First-principles data

At the RPBE//rev-vdW-DF2 level, SiH3SiH2 adsorbed on Ni/Si-terminated NiSi(111) precovered with 1.9 (EtCp) per nm² (1.54 nm² cell) (remark: the same calculation in rev-vdW-DF2 missed its lab check on clean surfaces) shows a formation energy (against SiH4(g) and H2(g)) of -0.26 eV.
According to DFT-HSE06, interstitial hydrogen close to the interface of o-Hf0.5Zr0.5O2(100) with amorphous Al2O3 (1.4 Å into the amorphous Al2O3 from interface 1, bonded to 1 O at charge +1, bonded to 1 Hf + 1 Zr at charge -1, Fermi level at the VBM of orthorhombic Hf0.5Zr0.5O2, against H2 molecules) (remark: one site in one model; its depth differs with its charge; not checked against measurements) has a formation energy (charge +1) of -3.72 eV and a formation energy (charge -1) of 4.87 eV.